DFT results

With r2SCAN meta-GGA, we obtain for a C dangling bond (backed by three C, a C on a Si site of the top layer) with P in place of the C near the interface of SiO2 on the polar faces of 4H-SiC (model 4) (1.1 Å into the 4H-SiC from interface 1, the Si face, (0001), of 4H-SiC against SiO2) (remark: one site in one model; the same calculation in HSE06 missed its lab check) a +1/0 trap level above the valence band edge of 4H-SiC of 0.34 eV.